Calculated properties

- Mn5C2 [C2/c], (001)-plane biaxial strain: +3%: DFT (PBEsol) electronic density of states near the Fermi level (within about 0.4 eV) 1.109 states/eV per atom, strain energy 27.31 meV per atom, mean in-plane stress σ∥ (positive = tensile) 16.45 GPa
- Mn3CuN [P-4m2]: AM05 electronic density of states near the Fermi level (within about 0.4 eV) 0.856 states/eV per atom, maximum local spin moment 2.446 Bohr magnetons [experiment: Mn3CuN (tetragonal, P4/mmm): ordered moment = 1.12 μB (for Mn, Mn III site, approximate)]
- Ti [I4/mmm]: DFT (PBEsol) electronic density of states near the Fermi level (within about 0.4 eV) 1.902 states/eV per atom, relative energy vs. the P6/mmm polymorph 103.1 meV per atom
- MgSn2O3 [P3m1], keeping the MgZn2O3 lattice: DFT (PBE) electronic density of states near the Fermi level (within about 0.4 eV) 0.270 states/eV per atom
- TiRuNi2Si8 [Cmmm]: DFT (PBE) electronic density of states near the Fermi level (within about 0.4 eV) 0.323 states/eV per atom
- spinel CuCr2Se4, ε_[001] = -0.8%, uniaxial: DFT (PBE) electronic density of states near the Fermi level (within about 0.4 eV) 0.327 states/eV per atom, spin polarisation of the electronic states near the Fermi level 62.92 %, maximum local spin moment 2.975 Bohr magnetons [experiment: unstrained CuCr2Se4 (spinel, Fd-3m): ordered moment = 2.3179 μB (for Cr, 298 K, B site)]
- Ta3C2Si [P63/mmc], -1.5% biaxial strain parallel to (0001), zero out-of-plane strain: DFT (PBE) electronic density of states near the Fermi level (within about 0.4 eV) 0.428 states/eV per atom
- C14 Laves phase YRe2, keeping the ZrRe2 lattice: r2SCAN meta-GGA electronic density of states near the Fermi level (within about 0.4 eV) 0.661 states/eV per atom
- TiTaWCo9 [P3m1]: r2SCAN meta-GGA electronic density of states near the Fermi level (within about 0.4 eV) 0.830 states/eV per atom
- PtHf [P4/mmm]: PW91 electronic density of states near the Fermi level (within about 0.4 eV) 0.879 states/eV per atom
- Zr4AlN3 [P63/mmc], at 2.5 GPa: DFT-LDA electronic density of states near the Fermi level (within about 0.4 eV) 0.252 states/eV per atom
- Mo8N5 [Cmmm]: optB86b-vdW electronic density of states near the Fermi level (within about 0.4 eV) 0.490 states/eV per atom
- MnTe2 [Pa-3], (110)-plane biaxial strain: -1.5%: DFT (PBE) electronic density of states near the Fermi level (within about 0.4 eV) 0.746 states/eV per atom, spin polarisation of the electronic states near the Fermi level -26.10 %, maximum local spin moment 3.295 Bohr magnetons, strain energy 3.692 meV per atom, mean in-plane stress σ∥ (positive = tensile) -1.388 GPa [experiment: unstrained MnTe2 (cubic, Pa-3): ordered moment = 5 μB (for Mn, 4.2 K)]
- TaNbW2Se8 [Pmm2], -3.6% biaxial strain parallel to (010), zero out-of-plane strain: DFT-LDA electronic density of states near the Fermi level (within about 0.4 eV) 0.393 states/eV per atom
- Pt10Tl2AsP [Pmmm], ε_[100] = -1.6%, uniaxial: revPBE electronic density of states near the Fermi level (within about 0.4 eV) 0.245 states/eV per atom
- V3S4 [P63/m], ε_[11-20] = -0.8%, uniaxial: r2SCAN meta-GGA electronic density of states near the Fermi level (within about 0.4 eV) 0.498 states/eV per atom, strain energy 0.391 meV per atom, stress along the uniaxial loading direction (positive for tension) -0.968 GPa
- FeZnTe2 [P-4m2], +3.6% uniaxial strain along [110], other dimensions held: rev-vdW-DF2 (remark: doubtful) electronic density of states near the Fermi level (within about 0.4 eV) 0.802 states/eV per atom
- Zr2Mo5CrN8 [P2/m], (001)-plane biaxial strain: +3.6%: DFT (PBEsol) electronic density of states near the Fermi level (within about 0.4 eV) 0.486 states/eV per atom, spin polarisation of the electronic states near the Fermi level -0.20 %, mean in-plane stress σ∥ (positive = tensile) 17.73 GPa
- Ni4Cu5Sn3 [P3m1]: PW91 electronic density of states near the Fermi level (within about 0.4 eV) 0.456 states/eV per atom
- Pt8GeSi7 [Pm], (010)-plane biaxial strain: -0.75%: r2SCAN meta-GGA electronic density of states near the Fermi level (within about 0.4 eV) 0.232 states/eV per atom, strain energy 1.563 meV per atom, mean in-plane stress σ∥ (positive = tensile) -1.891 GPa
- Mo2WN3 [Cmc21]: DFT (PBE) electronic density of states near the Fermi level (within about 0.4 eV) 0.453 states/eV per atom
- MgCd [Pmma]: r2SCAN meta-GGA electronic density of states near the Fermi level (within about 0.4 eV) 0.268 states/eV per atom
- TaWN2 [Cm]: DFT (PBEsol) electronic density of states near the Fermi level (within about 0.4 eV) 0.403 states/eV per atom
- MgPdTe4 [P21/c], (010)-plane biaxial strain: +0.5%: DFT (PBE) electronic density of states near the Fermi level (within about 0.4 eV) 0.467 states/eV per atom, strain energy 0.294 meV per atom, mean in-plane stress σ∥ (positive = tensile) 0.313 GPa